Simulation summary

PbSi4 [R3m] by PET-OMat-S (machine-learned potential) -> bulk modulus B 62 GPa
B2 cobalt aluminide by GGA-PBE -> electronic DOS in a window of about ±0.2 eV centered on the Fermi energy 0.437 states/eV per atom, mean carrier speed at the Fermi energy 2.980 10⁵ m/s, G_H 109.5 GPa, Young's modulus (Voigt–Reuss–Hill average) 273.0 GPa, elastic constant C11 279.6 GPa, elastic constant C12 131.8 GPa [measured: Young's modulus 294 GPa (B2)]
InSbTe2Se, sheet, on the lattice of BiSbTe2Se by r²SCAN (remark: doubtful) -> ionization energy 5.75 eV
CdZnO2 [P-4m2] by GGA-PBE -> theoretical density 6.047 g/cm^3, average nearest-neighbor distance ⟨d_NN⟩ 2.063 Å, lattice parameter a 3.412 Å, cell parameter along the c axis 4.948 Å, Cd-site bond length averaged over the 4 nearest neighbours 2.209 Å
CdI2-type titanium ditelluride by MACE-MPA-0 (machine-learned potential) -> lowest optical-branch frequency at the BZ center (negative for an imaginary mode) 86.88 cm^-1
HgFeAl4Se8 [F-43m], on the lattice of HgFeAl4S8 by GGA-PBE -> electronic DOS in a window of about ±0.4 eV centered on the Fermi energy 0.209 states/eV per atom, DOS spin polarization near E_F -74.52 %, maximum local spin moment 3.212 μ_B
Ge7Sn [Amm2] by GGA-PBEsol -> formation enthalpy 0.03 eV/atom
HfTi3Si8 [C222], +1% biaxial strain in the (001) plane by GGA-PBEsol -> lattice parameter a 8.367 Å, b-axis lattice constant 8.704 Å, cell parameter along the c axis 4.812 Å, theoretical density 5.181 g/cm^3, average nearest-neighbor distance ⟨d_NN⟩ 2.558 Å, shortest Hf–neighbor distance in the first coordination shell 2.647 Å
CaCu5-type SrCu5 by GGA-PBEsol -> formation enthalpy -0.04 eV/atom
MoSSe, ultrathin sheet, +1.5% biaxial strain in its plane by r²SCAN (remark: without LO-TO splitting) -> highest phonon wavenumber at q = 0 (without LO–TO splitting) 419 cm^-1
RbTlPtI6 [F-43m] by PET-OMat-S (machine-learned potential) (remark: without LO-TO splitting) -> highest phonon wavenumber at q = 0 (without LO–TO splitting) 174 cm^-1
Cu2InGaO4 [P-3m1], -1.2% uniaxial strain along [1-100] by GGA-PBEsol -> energy difference ΔE with respect to the unstrained lattice 0.878 meV per atom, σ_uniaxial (tensile > 0) -1.683 GPa
In2SbBi [P2_1/m], +2.4% biaxial strain in the (001) plane by GGA-PBE -> electronic DOS in a window of about ±0.2 eV centered on the Fermi energy 0.302 states/eV per atom, average in-plane stress (tensile positive) 0.830 GPa
CaAgGe [P-62m], +1% biaxial strain in the (0001) plane by r²SCAN -> lattice parameter a 7.149 Å, cell parameter along the c axis 4.409 Å, theoretical density 5.630 g/cm^3, average nearest-neighbor distance ⟨d_NN⟩ 2.871 Å, shortest Ag–neighbor distance in the first coordination shell 2.776 Å, longest Ag bond length in the first coordination shell 3.449 Å
WSSe, ultrathin sheet, -0.75% biaxial strain in its plane by GGA-PBEsol (remark: doubtful) -> ionization energy 5.79 eV
InAlO3 [Imma], -2% biaxial strain in the (010) plane by GGA-PBE -> calculated band gap 1.85 eV